DFT results

| formula | space group | case | theory | result |
|---|---|---|---|---|
| Ba$_{2}$CrS$_{4}$ | P2$_{1}$/m | - | r2SCAN meta-GGA | volumetric mass density 3.93 g/cc; cohesive energy E$_{c}$ 4.53 eV per atom |
| Na4FeO4 | C2/c | - | r2SCANh | ΔH$_{f}$ -1.58 eV per atom |
| Lu4Ir7Ge4B2 | I4/mmm | - | DFT (PBE) | net magnetic moment μ 0.00 μB per atom |
| K$_{2}$CoF$_{6}$ | Fm-3m | element: K | the filling of voids (the only filling that fitted) | potassium uptake in atoms per formula unit 1 |